dolomite-type BaB₂TiO₆, point defect Sb_Ti, sublattice concentration 1/4 by PBEsol → net spin moment of the cell 0.940 μB, largest spin moment on one atom 0.255 μB
ordered Hf₀.₅Ti₀.₅O₂ [Pc], point defect V_Ti⁰, cell size N_atoms = 24 by PBEsol → net spin moment of the cell 4 μB, largest spin moment on one atom 0.675 μB
HfSSe, point defect V_Se⁰ in a sheet, cell size N_atoms = 36 by PW91 (remark: doubtful) → net spin moment of the cell 0.000 μB
ordered In₀.₆Al₀.₄P₀.₈Sb₀.₂ [P1], point defect V_In⁰ (next to 4 P), cell size N_atoms = 30 by PBEsol (remark: doubtful) → net spin moment of the cell 0.329 μB, largest spin moment on one atom 0.051 μB
L10 NiCu, point defect Pt_Cu, sublattice concentration 1/16 by LAK → net spin moment of the cell 10.91 μB, largest spin moment on one atom 0.729 μB
ordered Ga₀.₅Al₀.₅P [R3m], point defect Al_P⁰ (next to 3 Ga and 1 P), cell size N_atoms = 28 by LDA → net spin moment of the cell 0.000 μB, largest spin moment on one atom 0.000 μB
MgSnP₂ [P3m1], point defect C_P (next to 1 Mg and 3 Sn), sublattice concentration 1/18 by HSE06+D3(BJ) → net spin moment of the cell 2.988 μB, largest spin moment on one atom 0.114 μB
ordered KCl₀.₈Br₀.₂ [R3̄m], point defect Sr_K (site 2 of 3), 20% Sr substitution by PBE (remark: doubtful: the moment doesn't fit the electron count, so bands are partly filled on this k-mesh) → net spin moment of the cell 0.714 μB, largest spin moment on one atom 0.143 μB